Calculations on the etch step (*Ge)2(*GeH)GeH + H2O(g) → (*Ge)2GeH(OH) + *GeH2 (H2O breaking the Ge-Ge dimer bond) on hydrogen-passivated Ge(100)-2×1 surface with one hydrogen atom on each dimer atom (1.28 nm² cell) with transition-state theory on HSE06-D3(BJ)//r2SCAN+rVV10 with a ωB97M-V cluster correction (remark: r2SCAN+rVV10 missed its lab check on barriers) yield a log10 of the rate constant in s⁻¹ for reaction from the adsorbed state at 25 °C of -13.1 and a log10 of the rate constant in s⁻¹ for reaction from the adsorbed state at 250 °C of -2.5.

With GGA-PBEsol, we obtain for the band of the bend of OH bonded to two Hf (the 3rd highest in wavenumber of 3 such; one mode per cell) at the reacting site after the step O-H* + Si2Cl6 → O-Si(SiCl3)Cl2* + HCl (SiCl3 = trichlorosilyl) on hydroxylated m-HfO2(-111) with 2.3 terminal and 2.3 bridging OH groups per nm² (1.3 nm² cell) (remark: not checked against measurements; the product may have lower forms; less sure, as it couples to atoms that were held) an IR intensity per cell with the field normal to the surface of 16 km/mol.

With LAK ΔSCF on r2SCAN geometries, we obtain for an Al atom (bonded to 5 O at 1.76 to 2.12 Å; 5.0 Å into the amorphous Al2O3 from the electrode's outer plane) in a stack of a-Al2O3 between two TaN(001) contacts (remark: atoms' shifts narrowly missed their lab check; one small model of the interface; the stack has a lower, rebuilt form; the oxide's binding energies are probably too high) an Al 2p BE (vs. EF, calibrated to one measured line) of 76.59 eV.

With r2SCAN meta-GGA, we obtain for Mg at the Σ19 (331)[1-10] symmetric tilt grain boundary in fcc Cu (substituting for Cu, 0.9 solute atoms per nm²) a minimum Mg-Cu distance of 2.58 angstrom, a net Bader charge of the Mg solute atom of 1.59 e and a normal expansion relative to the clean grain boundary of 0.03 angstrom.